Simulation summary

When Fe2NiAlC (P4/mmm) is calculated with PBEsol, the density of states within about 0.2 eV of the Fermi energy is 0.808 states/eV per atom, the spin polarization near the Fermi level is -39.86 %, the largest atomic spin magnetic moment is 0.899 Bohr magnetons, the MCA energy (positive for easy-axis anisotropy) is -0.038 meV per atom, the uniaxial magnetocrystalline anisotropy constant Ku (positive for easy axis) is -0.590 MJ/m³ and the orbital moment of the most magnetic element is 0.008 Bohr magnetons.
When Cu3Bi (I4/mmm) is calculated with WC, the density of states within about 0.2 eV of the Fermi energy is 0.335 states/eV per atom and the Fermi velocity averaged over the Fermi surface is 8.715 10⁵ m/s.
When RuPtAl (Cmcm) is calculated with WC, the density of states within about 0.2 eV of the Fermi energy is 0.854 states/eV per atom.
When KScRu2O6 (P4/mmm) is calculated with r2SCAN+rVV10, the density of states within about 0.2 eV of the Fermi energy is 0.509 states/eV per atom.